DFT results

When a cadmium atom occupying a titanium lattice site in tetragonal Pd2 Ti1 (space group I4/mmm) (11.1% Cd) is calculated with hybrid DFT (HSE06), the density of states within about 0.4 eV of the Fermi level is 0.453 states/eV per atom. We ran SOGGA on infinite-layer CaCuO2 and found that its density of states within about 0.4 eV of the Fermi level is 0.189 states/eV per atom. We ran r2SCAN+D3(BJ)-ATM on a selenium atom occupying an oxygen lattice site (next to 1 Cu) in orthorhombic Ba2 Cu1 O3 (space group Immm) (1 in 15) and found that its density of states within about 0.4 eV of the Fermi level is 0.123 states/eV per atom. When SrCo2Ga2 (space group I4/mmm) is calculated with HSE03, the density of states within about 0.4 eV of the Fermi level is 0.344 states/eV per atom. When trigonal Ir1 Sn1 (space group P-3m1) is calculated with MS-PBEl, the density of states within about 0.4 eV of the Fermi level is 0.425 states/eV per atom. We ran AM05 on a neutral rhodium-on-indium antisite in trigonal In3 Rh1 Sc3 Sn2 (space group P31m) (27-atom cell) and found that its density of states within about 0.4 eV of the Fermi level is 0.457 states/eV per atom. When a gold atom occupying a palladium lattice site (next to 4 Ag, 2 La and 6 Pd) in monoclinic Ag2 La1 Pd5 (space group C2/m) (1 in 20) is calculated with DFT (PBEsol), the density of states within about 0.4 eV of the Fermi level is 0.313 states/eV per atom. We ran DFT (r2SCAN) on a sulfur atom occupying a nitrogen lattice site in tetragonal B2 La1 N1 Rh2 (space group I4/mmm) (1 in 5) and found that its density of states within about 0.4 eV of the Fermi level is 0.177 states/eV per atom. When an aluminum atom occupying a gallium lattice site in hexagonal Au2 Ga1 Mg1 (space group P63/mmc) (1 in 8) is calculated with vdW-DF2, the density of states within about 0.4 eV of the Fermi level is 0.224 states/eV per atom. We ran HSE12s on B substituting for S in rock-salt ScS (space group Fm-3m) (6.25% B) and found that its density of states within about 0.4 eV of the Fermi level is 0.435 states/eV per atom. When neutral interstitial boron in tetragonal Mg1 Sc2 Sn1 (space group P4/mmm) (32-atom cell) is calculated with DFT (r2SCAN), the density of states within about 0.4 eV of the Fermi level is 0.815 states/eV per atom. When In substituting for Si (next to 3 Co and 1 Ni) in TaCoNiSi3 (space group R3m) (1 in 12) is calculated with optPBE-vdW, the density of states within about 0.4 eV of the Fermi level is 0.255 states/eV per atom.